| Crystal | Case | Theory | Remark | Share of the conduction band edge on S [%] | Spin splitting of the conduction band edge (minority minus majority) [eV] |
|---|---|---|---|---|---|
| AlN (P63mc) at a doping level of 1.3×10²¹ cm⁻³ (2.78% substitution of N by S) | q = 0 dopants in a periodic supercell, undoped-host r2SCAN lattice parameters, site symmetry Cs, scalar-relativistic | LAK on r²SCAN geometries | not checked against measurements | 1.1 | -0.126 |
| AlN (P63mc) with S on 6.25% of the N sites (3.0×10²¹ cm⁻³) | periodic array of neutral dopants, at the undoped r2SCAN lattice, no spin-orbit coupling | LAK on r²SCAN geometries | not checked against measurements | 1.4 | -0.814 |